Simulation summary

crystal	system	method	remark	carbon 1s ionisation energy referred to the adsorbate-free surface's vacuum level after calibration against a single measured line [eV]
low-cristobalite SiO2 (101) facet terminated by single silanols at 4.9/nm²	C atom (in C2H6Ga; bonded to 3 H and Ga; one of 2 alike) of the adsorbed product of the step O-H* + GaMe3 → O-GaMe2* + CH4, surface coverage 0.61 nm⁻²	r2SCAN ΔSCF on r2SCAN+rVV10 geometries	its lab check passed, but had no case like this; the product may have lower forms	289.25